DFT results

crystal, symmetry, functional, bulk modulus B [GPa]
Sr4CaMg4Co3P8O32, P1, r2SCAN+U, 88